Simulation summary

DFT (LDA) predicts that SrCaPb2TeS3 (space group Pm) has a V/N of 26.8 Å3/atom.
hybrid DFT (HSE06) gives rhombohedral Ca₂Rh₃P (space group No. 166) a formation energy from the elements of -0.86 eV atom⁻¹.
DFT (r2SCAN) gives monoclinic ordered CuIn₀.₅Al₀.₅SSe (space group No. 5) a formation energy from the elements of -0.73 eV atom⁻¹.
DFT (r2SCAN) gives tetragonal ordered Sn₀.₈Ge₀.₂Se (space group No. 79) an electron band mass of 0.18 m_0.
HSE06+BSE predicts that rhombohedral perovskite KNbO₃ (+0.5% axial strain in the [1-100] direction) has a RI at 589 nm (incl. excitons) of 2.360. In experiments on unstrained KNbO3 (Amm2), the refractive index is 2.33 (at 633 nm).
SevenNet-l3i5 (machine-learned potential) gives orthorhombic HfCoZn (space group No. 63) (+1.5% axial strain in the [100] direction) a V/N of 15.2 Å3/atom.
hybrid DFT (HSE06) gives orthorhombic La₃P₂S (space group No. 71) (remark: without LO-TO splitting) a highest optical phonon frequency at Γ of 267 cm^-1.
MACE-MPA-0 (machine-learned potential) predicts that trigonal KNaPH (space group No. 156) has a single-crystal elastic constant C44 of 5.36 GPa, a ν_H of 0.302, a longitudinal acoustic velocity (polycrystalline average) of 4.350 km s⁻¹, a polycrystalline shear wave velocity of 2.317 km s⁻¹ and a Debye temperature derived from elastic moduli of 271.3 K.
r2SCAN+rVV10 predicts that ilmenite ZnSnO₃ ([0001] axis strained by +3.6%, remaining dimensions unchanged) has a ΔE vs. the undeformed cell of 10.13 meV/atom and a longitudinal stress in uniaxial tension (+) or compression (−) of 7.787 GPa.
WC gives tetragonal YBiV₂O₈ (space group No. 119) (remark: doubtful: it includes the strain energy of another functional's geometry) a mixing energy relative to YVO₄ and BiVO₄ in the I41/amd structure of 7.246 meV/atom.
DFT (PBEsol) predicts that L12 Fe₃Ga ((001) plane strained biaxially by -2%) has a net magnetic moment μ of 1.70 μB per atom.
B1WC gives trigonal InAl₂P₂As (space group No. 156) ((10-10) plane strained biaxially by +4.5%) a theoretical direct band gap of 1.114 eV.
r2SCAN+D3(BJ) gives orthorhombic ordered BeSe₀.₅S₀.₅ (space group No. 74) a formation energy from the elements of -0.93 eV atom⁻¹.
DFT (LDA) gives cubic ScCu₄Au (space group No. 216) a V/N of 13.1 Å3/atom.
SevenNet-l3i5 (machine-learned potential) predicts that tetragonal Ti₂N₂O (space group No. 139) has a G_VRH of 30.29 GPa, a polycrystalline Young's modulus (Hill) of 86.04 GPa, a single-crystal elastic constant C11 of 197.5 GPa, a single-crystal elastic constant C12 of 187.8 GPa, a single-crystal elastic constant C13 of 143.9 GPa and a single-crystal elastic constant C33 of 277.4 GPa.
DFT (PBEsol) gives tetragonal Ga₂AlN₃ (space group No. 119) (10 GPa) a V/N of 10.6 Å3/atom.